Simulation summary

Crystal & Symmetry & Theory & Result \\
\hline
orthorhombic In$_{6}$Zr$_{5}$ & Immm & r²SCAN & reflectance (λ = 450 nm) 50 %; reflectance (λ = 550 nm) 51 %; reflectance (λ = 633 nm) 54 %; reflectance (λ = 650 nm) 55 % \\
monoclinic SnBF$_{5}$ & Cc & r2SCAN+rVV10 & Bader partial charge averaged over Sn sites 1.67 e; Bader partial charge averaged over B sites 2.52 e; Bader partial charge averaged over F sites -0.84 e \\
orthorhombic VRb$_{5}$O$_{4}$F$_{2}$ & Amm2 & HSE06 & calculated E$_{g}$^dir 5.18 eV; calculated band gap with SOC 5.18 eV \\
monoclinic ordered GeTe$_{0.75}$S$_{0.25}$ & P2/c & r2SCAN+rVV10 & density of states effective mass for electrons 0.54 m₀; N$_{C}$ (300 K) 9.9e+18 cm^-3; energy separation between the two lowest conduction bands 0.01 eV; m$_{h}$* 0.099 m₀; valence-band density-of-states effective mass 0.21 m₀; hole effective density of states (Nv) at 300 K 2.4e+18 cm^-3 \\
monoclinic NaRb$_{2}$AsO$_{4}$ & P2$_{1}$/m & r²SCAN & enthalpy of formation -1.88 eV per atom \\
Bi(SeO3)Br & P212121 & r²SCAN & shortest Se–O bond length 1.71 Å; shortest Bi–O bond length 2.18 Å; shortest Bi–Br bond length 2.86 Å \\
VW2Se2S4 & P3m1 & r2SCAN+rVV10 shifted to the HSE06 gap & refractive index in the long-wavelength limit 3.42; electronic contribution to the dielectric constant 11.7; n at 589 nm 3.76; long-wavelength birefringence 0.826; birefringence at 589 nm 0.926; E$_{onset}$ (direct absorption, α = 1/μm) 1.39 eV \\
monoclinic Cu$_{3}$PtRh & C2/m & r²SCAN & Fermi-level density of states 0.61 per eV per atom \\
monoclinic H$_{2}$TeO$_{4}$ & Pc & HSE06 & calculated E$_{gap}$ 3.81 eV \\
tetragonal Sn$_{2}$PdRuTa$_{2}$ & I$\bar{4}$2d & r²SCAN & ⟨V$_{Bader}$⟩(Ta) 16.5 Å^3; ⟨V$_{Bader}$⟩(Ru) 21.4 Å^3; ⟨V$_{Bader}$⟩(Pd) 21.5 Å^3; ⟨V$_{Bader}$⟩(Sn) 21.3 Å^3 \\
Pu2Br2F3 & C2/m & r²SCAN & total magnetic moment per atom 0.00 μB per atom \\
rhombohedral PrLa$_{3}$K$_{4}$Se$_{8}$ & R$\bar{3}$m & r2SCAN+rVV10 & energy above the convex hull 0.0 meV/atom; density ρ 4.42 g cm⁻³ \\